{"compound": "TlRbLi2TeSe", "space_group": "Pm", "system": "4 + 4 superlattice", "method": "r²SCAN-L", "remark": "doubtful: it includes the strain energy of another functional's geometry", "ΔHf [eV/atom]": -1.05}
{"compound": "Y₃PSb₂", "space_group": "I4/mmm", "method": "DFT (LDA)", "remark": "doubtful: it includes the strain energy of another functional's geometry", "ΔHf [eV/atom]": -1.32}
{"compound": "HfTiBr3Cl3", "space_group": "P-31m", "system": "2 + 2 superlattice", "method": "rev-vdW-DF2", "remark": "doubtful", "ΔHf [eV/atom]": -1.72}
{"compound": "SrPd₂GaSi", "space_group": "P4/nmm", "method": "SevenNet-0 (machine-learned potential)", "ΔHf [eV/atom]": -0.78}